Calculations on Rh2CdPb3 (Fmmm) with mBEEF yield a cell volume per atom of 23.1 A^3/atom.
With rVV10, we obtain for Ag₃AuSeTe (Cm) a cell volume per atom of 26.4 A^3/atom.
Calculations on Ba₄SeTe₃ (Pmmm) (at 6 GPa) with LDA yield a cell volume per atom of 34.5 A^3/atom.
With PET-OMAD-S (machine-learned potential), we obtain for N₃Nb₄Ti₂ (Cm) a cell volume per atom of 12.8 A^3/atom.
Calculations on GaInO₈Sb₂ (P1̄) with AM05 yield a cell volume per atom of 11.7 A^3/atom.
With SevenNet-l3i5+D3(BJ) (machine-learned potential), we obtain for ZnN2F2 (C2/m) (at 0.5 GPa) a cell volume per atom of 14.9 A^3/atom.
Calculations on Al₂WZn (I4̄m2) (at 10 GPa) with MS2 yield a cell volume per atom of 13.6 A^3/atom.
Calculations on stannite CdCu₂S₄Sn with LDA yield a cell volume per atom of 20.2 A^3/atom.
With PET-MAD-S 1.6+D3(BJ) (machine-learned potential), we obtain for MgZn3O4 (P-43m) (at 8 GPa) a cell volume per atom of 11.1 A^3/atom.
Calculations on Co₉Ta₂Ti (P3̄m1) (+3% biaxial strain in the (0001) plane) with r2SCAN yield a cell volume per atom of 12.0 A^3/atom.
With r²SCAN+D3(BJ)-ATM, we obtain for KInC2O6 (R-3) a cell volume per atom of 13.1 A^3/atom.
Calculations on Pt₆SbZn (Fm3̄m) with PET-OMat-S (machine-learned potential) yield a cell volume per atom of 16.0 A^3/atom.
With HSE06, we obtain for Ga₃NPSb (P3m1) (at 6 GPa) a cell volume per atom of 18.5 A^3/atom.
Calculations on AcCs₂LaOS₃ (Pm) with MACE-MPA-0+D3(BJ) (machine-learned potential) yield a cell volume per atom of 30.6 A^3/atom.
With MACE-MPA-0+D3(BJ) (machine-learned potential), we obtain for O₉Se₄ (R3̄) (-1% biaxial strain in the (0001) plane) a cell volume per atom of 13.1 A^3/atom.
Calculations on PdS2Cl6 (P-1) (at 3 GPa) with rVV10 yield a cell volume per atom of 22.2 A^3/atom.
Calculations on Al₃Cu₂Mo₃ (P3m1) with EAM (force field) yield a cell volume per atom of 16.6 A^3/atom.
With HSE06, we obtain for HfPd₂Zr₃ (P4mm) a cell volume per atom of 19.8 A^3/atom.
Calculations on HfS₃TeZr (P3m1) (-0.75% biaxial strain in the (0001) plane) with rVV10 yield a cell volume per atom of 24.6 A^3/atom.
With r2SCAN, we obtain for As₃BiGaIn₃ (R3m) a cell volume per atom of 29.3 A^3/atom.
With MACE-MPA-0 (machine-learned potential), we obtain for AuPt (R3̄m) a cell volume per atom of 16.7 A^3/atom.
Calculations on YCuBC (P4/nmm) with r²SCAN+SOC yield a cell volume per atom of 12.6 A^3/atom.
Calculations on Cd₂S₃Se₂Zn₃ (R3m) with r2SCAN yield a cell volume per atom of 23.0 A^3/atom.
Calculations on Zr2MoRu (Fm-3m) with r²SCAN+rVV10+SOC yield a cell volume per atom of 17.7 A^3/atom.